Ag2In (Cmcm, No. 63), (001) plane strained biaxially by -1.5% / r2SCAN / cell parameter a: 8.874 Å / length of lattice vector b: 5.160 Å / unit-cell parameter c: 4.889 Å / density: 9.807 g/cm³ / mean nearest-neighbour distance: 2.927 Å / shortest bond length from In to its first coordination sphere: 2.927 Å